Computed values

Calculations on F_{P} in zinc-blende BP (F-43m, cubic) (charge -1, 1 unpaired electron, F relaxed off the site) with r2SCAN yield a d(F–B) for the nearest B atom among the neighbours of F and of its original site of 1.41 Å, a longitudinal spring constant between fluorine and its nearest boron atom among the neighbors of its relaxed and initial positions of 19.8 eV/Å², a F–B distance for the 2nd to 4th nearest B atoms among the neighbors of F and of its initial site of 2.51 Å and a k_stretch(F–B) for the 2nd–4th closest B to F among those adjacent to it or to its initial site of 1.1 eV/Å².